First-principles data

Formula & System & Method & Einstein frequency along the stiffest axis (all other atoms fixed) [1/cm] & Single-atom vibrational frequency along the axis of intermediate stiffness with all other atoms frozen [1/cm] & Einstein-oscillator wavenumber ν̃_E for one atom vibrating along its axis of smallest force constant in an otherwise rigid lattice [1/cm] \\
\hline
ZB GaAs & Te_As–Be_Ga pair, charge 0, C3v symmetry, atom: the defect's Be, with 3 As and 1 Te as neighbours & r2SCAN meta-GGA & 483 & 483 & 397 \\
2H-WSe2 & H_i–Cl_Se pair, 2H polytype, at the measured lattice, charge 0, Cs symmetry, atom: the defect's H, with 1 W and 1 Cl as neighbours & r2SCAN meta-GGA & 2363 & 773 & 646 \\